First-principles data

Calculations on ScZrV2Bi2 (space group I4mm, tetragonal) with DFT (PBEsol) yield an average volume per atom of 20.2 A^3/atom.
Calculations on FePt2 (space group Immm, orthorhombic) with PBEsol+DMFT yield a max. long-lived d moment (PM state) of 2.695 μ_B and a maximum short-time (τ = 0) d-shell moment of 2.897 μ_B.